Simulation summary

Compound, Space group, System, Theory, Remark, Result
CH3CHCH2 adsorbed on Si-terminated Mo5Si3(110), -, -, rev-vdW-DF2, this method missed its lab check, adsorption energy (negative if bound) -1.40 eV; formation energy (against CH4(g) and H2(g)) 1.44 eV
aqueous oxidation of the Si-Si bond of SiH(NH2)2-SiH3 (a cluster model of silicon-rich nitride) by HO2⁻, -, "3 further explicit waters, etchant at 1 mol/L, multistep oxidation", ωB97M-V/SMD//B3LYP-D4, this method missed its lab check, "Gibbs energy of the reactant complex relative to the separated reactants (25 °C) 17.6 kJ/mol; Gibbs energy of the first transition state relative to the separated reactants (Si-O forms, 25 °C) 28.1 kJ/mol; Gibbs energy of the intermediate relative to the separated reactants (adduct, 25 °C) 4.0 kJ/mol; Gibbs energy of the second transition state relative to the separated reactants (Si-O forms, Si-Si breaks and O-O breaks, 25 °C) 30.7 kJ/mol; Gibbs energy of the product complex relative to the separated reactants (25 °C) -553.6 kJ/mol"
wurtzite zinc monoxide, -, "Y atom occupying a Zn lattice site, charge +1", r2SCAN + T-matrix, not checked against measurements; the defect's scattering is probably a little low; a charged defect's resonance can depend on the cell's size, "lowest resonant phonon-scattering frequency (sharp or broad, from the scattering phase shifts) 1.6 THz"
amorphous In-Ga-Zn-O (In:Ga:Zn = 3:2:1), -, "O atom (bonded to 1 In and 3 Ga; 3.63 Å from the defect) at an O vacancy holding two H (charge 0; as two H on metals; the missing O was bonded to 2 In and 2 Ga; nearest metals Ga at 1.6 Å, Ga at 1.9 Å, In at 2.9 Å, In at 3.4 Å and In at 3.5 Å)", LAK on r2SCAN geometries, such values missed their lab check; a learned potential made the glass; includes a lasting rearrangement of the glass, quadrupole coupling C_Q of ¹⁷O 1.82 MHz
cubic zinc-blende GaN with 16.7% of the cations substituted by Sr and 16.7% by Sn, -, "stress-free, one quasi-random Ga32Sr8Sn8N48 cell", HSE06 on r2SCAN+rVV10 geometries, not checked against measurements, highest filled level relative to the wurtzite phase's (aligned at the anions) -0.13 eV; lowest empty level relative to the wurtzite phase's (aligned at the anions) -0.02 eV
NiSi2, Fm-3m, "dissolved Ru, rich limits set by the pure elements or spontaneous vacancies, ignoring other compounds", optB86b-vdW on r2SCAN geometries, not checked against measurements, "equilibrium activation energy of diffusion as an interstitial, from its most stable site (Ni-rich) 4.25 eV; equilibrium activation energy of diffusion as an interstitial, from its most stable site (Si-rich) 5.20 eV"
sapphire (aluminum(III) oxide), -, "Zn atom occupying an Al lattice site neighboring the O vacancy, charge +2, spin 1/2, about C1 symmetry, nucleus: O with 3 Al at 1.85 to 1.99 Å and 1 Zn at 1.90 Å, 3.87 Å from the atom with the most spin, mean of 2 alike", r2SCAN on HSE06 geometries, -, quadrupole coupling eQVzz/h of ¹⁷O -5.01 MHz; net spin on the atom (in its Voronoi cell) 0.167 electrons
reaction Rh(EtCp)(chd)* → Rh(cyclo[CH2CHCHCHCHCH])(EtCp)* + H* on Rh(211) precovered with 7.3 CO per nm², -, "1.78 nm² cell, chd: 1,3-cyclohexadiene", harmonic transition-state theory on RPBE//rev-vdW-DF2, "the barrier may be far too high, as the path may not begin at the reactant's lowest pose; the barrier may be too low, as DFT didn't follow the whole path; may be too fast, as any rise to the separated fragments isn't counted", "log10 of the reaction probability per collision from the gas (300 °C, if the layer doesn't block it) -32.3"
amorphous InGaO_x (In/Ga = 1/5), -, "O atom (of a hydroxyl; neighbours Ga at 1.90 Å (which has 4 O), In at 2.27 Å (6 O), In at 2.35 Å (6 O); H at 0.972 Å; 0.97 Å from the defect) at interstitial H (charge +1; as a hydroxyl; nearest metals Ga at 2.3 Å, In at 2.6 Å, Ga at 2.7 Å, In at 2.9 Å and In at 2.9 Å), 1 eV broadening, energy scale calibrated to ZnO's measured peak", r2SCAN with a full core hole, such values missed their lab check; a learned potential made the glass, onset of the O K-edge absorption (where the cross-section reaches 0.25 Mb) 534.04 eV; centroid of the O K-edge absorption (over 528 to 548 eV) 539.56 eV; peak energy of the O K-edge absorption (1st of 4 peaks) 535.6 eV; peak energy of the O K-edge absorption (2nd of 4 peaks) 539.4 eV; peak energy of the O K-edge absorption (3rd of 4 peaks) 541.2 eV; peak energy of the O K-edge absorption (4th of 4 peaks) 546.0 eV
amorphous InZnO_x (In/Zn = 5/1), -, "In atom (bonded to 6 O; 3.39 Å from the defect) at interstitial H (charge -1; as H on metal; nearest metals Zn at 1.7 Å, In at 1.9 Å, In at 2.3 Å, In at 3.1 Å and In at 3.4 Å)", LAK on r2SCAN geometries, "such values missed their lab check, which had only other elements; a learned potential made the glass; usually not the lowest form at this charge", quadrupole coupling C_Q of ¹¹⁵In -265 MHz
TiSi2O6 in non-crystalline form, -, one CH4 molecule, rev-vdW-DF2 on r2SCAN+rVV10 geometries, not checked against measurements; a learned potential made the glass; in some cells a lower path may be missing, "barrier to permeation (highest point of the easiest path through the glass, relative to the free gas, median over 5 cells) 1.91 eV"
OH on Mo(110) with 12.5 preadsorbed CO per nm², -, 1.12 nm² cell, rev-vdW-DF2, -, shortest bond from adsorbate O to surface Mo 2.08 Å; O-H bond length within the adsorbate 0.98 Å